Computed values

Compound, Symmetry, Case, Theory, Substitution energy [eV]
Ga1 La1 Rh1, "P4/nmm, tetragonal", "germanium replacing gallium, sublattice concentration 1/8", r²SCAN+rVV10+SOC, -0.38